First-principles data

Formula; Symmetry; Theory; Electron band mass [m0]
BaSr3Np2N6; C2/m; DFT-r2SCAN; 0.72